DFT results

## Sc<sub>4</sub>P<sub>3</sub> (I-43d, No. 220)
r2SCAN results
remark: metallic, and in good metals electrons carry most of the heat
bulk modulus divided by modulus of rigidity: 1.97
P-wave velocity V<sub>P</sub>: 6.96 km s⁻¹
shear-wave speed c<sub>s</sub>: 3.83 km s⁻¹
average sound velocity: 4.27 km s⁻¹
Debye temp.: 487 K
minimum lattice thermal conductivity κ<sub>min</sub>: 1.2 W/(m·K)

## Zn<sub>2</sub>CuRhBa<sub>4</sub> (P-6m2, No. 187)
r2SCAN+rVV10 results
450 nm reflectance: 50 %
550 nm reflectance: 48 %
633 nm reflectance: 55 %
650 nm reflectance: 54 %